With optB88-vdW, we obtain for HfTa$_4$Nb$_2$C$_7$ (R3m, No. 160) an electronic DOS in a window of about ±0.4 eV centered on the Fermi energy of 0.304 states/eV per atom.
With WC, we obtain for Sc$_3$GaBAlN$_6$ (Cm, No. 8) an average electron effective mass of 0.65 m_0.
Calculations on a (0 0 1) slab of body-centered tetragonal indium (14.0 Å slab) with PBEsol yield a surface energy of 0.53 J m-2. As measured, In (I4/mmm) has a mean surface energy of 0.63 J/m² (generally measured just below melting point).
With PBE, we obtain for a Cd$_\text{Mg}$ center in calcite-type magnesium carbonate (sublattice concentration 1/8) a theoretical largest E$_g$ near the Fermi energy of 4.556 eV and a theoretical E$_{LUMO}$ − E$_{HOMO}$ of 4.556 eV.